- gas-phase dissociative ionization e⁻ + SnMe2(tBu) → SnMe(tBu) + CH3⁺ + 2 e⁻: PBE0-D3(BJ)//ωB97X-D3(BJ) (remark: not checked against measurements) thermochemical threshold energy at 0 K 11.75 eV
- Zn(NSi<sub>2</sub>H<sub>6</sub>)⁺ formation from gas-phase ZnCl(NSi<sub>2</sub>H<sub>6</sub>) (e⁻ + ZnCl(NSi<sub>2</sub>H<sub>6</sub>) → Zn(NSi<sub>2</sub>H<sub>6</sub>)⁺ + Cl + 2e⁻): B2GP-PLYP-D3(BJ)//ωB97X-D3(BJ) (remark: not checked against measurements) thermochemical threshold energy at 0 K 12.57 eV
- electron-induced heterolytic cleavage RuBr(CO)<sub>3</sub> → Ru(CO)<sub>3</sub>⁺ + Br⁻ in the gas phase: PBE0-D3(BJ)//ωB97X-D3(BJ) (remark: not checked against measurements) thermochemical threshold energy at 0 K 7.27 eV
- gas-phase dissociative ionization e⁻ + Zn(MeCp) → Zn + MeCp⁺ + 2 e⁻: ωB97M-V//ωB97X-D3(BJ) (remark: not checked against measurements; unsure, as CCSD(T) disagrees; a ground state's spin is unsure) thermochemical threshold energy at 0 K 8.53 eV
- electron-induced heterolytic cleavage WHCl<sub>2</sub> → WCl<sub>2</sub>⁺ + H⁻ in the gas phase: PBE0-D3(BJ)//ωB97X-D3(BJ) (remark: not checked against measurements) thermochemical threshold energy at 0 K 10.32 eV
- the gas-phase ion-pair formation e⁻ + MoO2ClBr → MoO2Cl⁺ + Br⁻ + e⁻: ωB97M-V//ωB97X-D3(BJ) (remark: not checked against measurements) thermochemical threshold energy at 0 K 9.60 eV
- the gas-phase dissociative electron attachment e⁻ + RuO2F2 → RuOF2⁻ + O: CCSD(T)//ωB97X-D3(BJ) (remark: not checked against measurements; a large triples correction) thermochemical threshold energy at 0 K 1.16 eV
- dissociative electron ionisation of an isolated CHI molecule giving neutral CI, H⁺ and 2 outgoing electrons: PBE0-D3(BJ)//ωB97X-D3(BJ) (remark: a ground state's spin is unsure) thermochemical threshold energy at 0 K 16.98 eV
- NbF<sub>2</sub>Cl⁺ formation from gas-phase NbF<sub>2</sub>Cl<sub>2</sub> (e⁻ + NbF<sub>2</sub>Cl<sub>2</sub> → NbF<sub>2</sub>Cl⁺ + Cl + 2e⁻): ωB97M-V//ωB97X-D3(BJ) (remark: not checked against measurements) thermochemical threshold energy at 0 K 12.44 eV
- the gas-phase dissociative ionization e⁻ + FeCl(CO)2 → FeCl(CO) + CO⁺ + 2 e⁻: CCSD(T)//ωB97X-D3(BJ) (remark: not checked against measurements; a ground state's spin is unsure) thermochemical threshold energy at 0 K 14.71 eV
- the gas-phase dissociative electron attachment e⁻ + TaCl2Br3 → TaCl2Br2⁻ + Br: r2SCAN-D4//ωB97X-D3(BJ) (remark: not checked against measurements) thermochemical threshold energy at 0 K 1.20 eV
- the gas-phase dissociative electron attachment e⁻ + Nb(NEt2)2 → Nb(NEt2) + NEt2⁻: PBE0-D3(BJ)//ωB97X-D3(BJ) (remark: not checked against measurements) thermochemical threshold energy at 0 K 2.97 eV
- gas-phase ion-pair formation e⁻ + Ta(NtBu)Br → Ta(NtBu)⁺ + Br⁻ + e⁻: ωB97M-V//ωB97X-D3(BJ) (remark: not checked against measurements; a ground state's spin is unsure; spin-contaminated) thermochemical threshold energy at 0 K 7.45 eV
- the gas-phase ion-pair formation e⁻ + SiCl2(SMe2) → SiCl2⁻ + Me2S⁺ + e⁻: PBE0-D3(BJ)//ωB97X-D3(BJ) (remark: not checked against measurements) thermochemical threshold energy at 0 K 8.02 eV
- the gas-phase dissociative ionization e⁻ + CHFI2 → CHI2⁺ + F + 2 e⁻: PBE0-D3(BJ)//ωB97X-D3(BJ) thermochemical threshold energy at 0 K 12.14 eV
- gas-phase dissociative ionization e⁻ + HNEt2 → CH3CHNHCH2CH3⁺ + H + 2 e⁻, parent molecule: diethylamine: r2SCAN-D4//ωB97X-D3(BJ) thermochemical threshold energy at 0 K 8.96 eV
- dissociative ionization of gaseous PtBr(CO) by electron impact to give PtBr + CO⁺ + 2 e⁻: B2GP-PLYP-D3(BJ)//ωB97X-D3(BJ) (remark: not checked against measurements) thermochemical threshold energy at 0 K 16.71 eV
- reaction CHF<sub>2</sub>CH<sub>2</sub>(g) + e⁻ → CHF<sub>2</sub>CH(g) + H⁻(g), parent molecule: 2,2-difluoroethyl radical: CCSD(T)//ωB97X-D3(BJ) (remark: not checked against measurements) thermochemical threshold energy at 0 K 3.99 eV
- the gas-phase dissociative electron attachment e⁻ + Rh(O)H2 → Rh(O)H⁻ + H: B2GP-PLYP-D3(BJ)//ωB97X-D3(BJ) (remark: not checked against measurements; a ground state's spin is unsure) thermochemical threshold energy at 0 K 0.41 eV
- the gas-phase dissociative ionization e⁻ + Si(SiH3)F → SiF + SiH3⁺ + 2 e⁻: B2GP-PLYP-D3(BJ)//ωB97X-D3(BJ) (remark: not checked against measurements) thermochemical threshold energy at 0 K 10.36 eV
- reaction RhCl(CO)<sub>3</sub>(g) + e⁻ → Rh(CO)<sub>3</sub>(g) + Cl⁻(g): ωB97M-V//ωB97X-D3(BJ) (remark: not checked against measurements) thermochemical threshold energy at 0 K 0.12 eV
- gas-phase dissociative ionization e⁻ + SnCl4(PMe3) → SnCl3(PMe3)⁺ + Cl + 2 e⁻: PBE0-D3(BJ)//ωB97X-D3(BJ) (remark: not checked against measurements) thermochemical threshold energy at 0 K 9.56 eV
- the gas-phase ion-pair formation e⁻ + SiEt(OMe)3 → SiEt(OMe)2⁺ + OCH3⁻ + e⁻: r2SCAN-D4//ωB97X-D3(BJ) (remark: not checked against measurements) thermochemical threshold energy at 0 K 9.48 eV
- the gas-phase ion-pair formation e⁻ + AlBr3(thf) → AlBr2(thf)⁺ + Br⁻ + e⁻, thf: tetrahydrofuran: r2SCAN-D4//ωB97X-D3(BJ) (remark: not checked against measurements) thermochemical threshold energy at 0 K 6.89 eV